Crystal, Symmetry, System, Functional, Result
YCuW₂O₈, #2, -, r²SCAN+rVV10, principal component of the electric field gradient at the copper nucleus -8.44 10²¹ V/m²; EFG asymmetry parameter η at Cu 0.43; nuclear quadrupole resonance (NQR) frequency of copper-63 23.14 MHz; ⁶³Cu quadrupole coupling constant 44.91 MHz
Rb₂NaCuS₂, #15, element: Cu, r2SCAN, principal component of the electric field gradient at the copper nucleus -11.66 10²¹ V/m²; EFG asymmetry parameter η at Cu 0.11; ⁶³Cu quadrupole coupling constant 62.04 MHz; nuclear quadrupole resonance (NQR) frequency of copper-63 31.08 MHz
BaCuSi, #194, -, r²SCAN+rVV10, principal component of the electric field gradient at the copper nucleus 4.35 10²¹ V/m²; EFG asymmetry parameter η at Cu 0.00; nuclear quadrupole resonance (NQR) frequency of copper-63 11.56 MHz; ⁶³Cu quadrupole coupling constant 23.12 MHz
Cu₂Se, #96, -, r²SCAN+rVV10, principal component of the electric field gradient at the copper nucleus -1.77 10²¹ V/m²; EFG asymmetry parameter η at Cu 0.87; nuclear quadrupole resonance (NQR) frequency of copper-63 5.26 MHz; ⁶³Cu quadrupole coupling constant 9.40 MHz
TiCuSn, #186, element: Cu, r²SCAN+rVV10, principal component of the electric field gradient at the copper nucleus -0.57 10²¹ V/m²; EFG asymmetry parameter η at Cu 0.00; ⁶³Cu quadrupole coupling constant 3.02 MHz; nuclear quadrupole resonance (NQR) frequency of copper-63 1.51 MHz
TiNiCu, #107, element: Cu, r²SCAN+rVV10, principal component of the electric field gradient at the copper nucleus -1.70 10²¹ V/m²; EFG asymmetry parameter η at Cu 0.00; ⁶³Cu quadrupole coupling constant 9.06 MHz; nuclear quadrupole resonance (NQR) frequency of copper-63 4.53 MHz
2H-YCuO2, P63/mmc, -, r²SCAN+rVV10, principal component of the electric field gradient at the copper nucleus -9.01 10²¹ V/m²; EFG asymmetry parameter η at Cu 0.00; nuclear quadrupole resonance (NQR) frequency of copper-63 23.98 MHz; ⁶³Cu quadrupole coupling constant 47.95 MHz
Cu₃TiTe₄, #215, element: Cu, r²SCAN+rVV10, principal component of the electric field gradient at the copper nucleus -1.15 10²¹ V/m²; EFG asymmetry parameter η at Cu 0.00; ⁶³Cu quadrupole coupling constant 6.12 MHz; nuclear quadrupole resonance (NQR) frequency of copper-63 3.06 MHz
SrCu2Si2, I4/mmm, -, r²SCAN+rVV10, principal component of the electric field gradient at the copper nucleus -0.29 10²¹ V/m²; EFG asymmetry parameter η at Cu 0.00; nuclear quadrupole resonance (NQR) frequency of copper-63 0.77 MHz; ⁶³Cu quadrupole coupling constant 1.55 MHz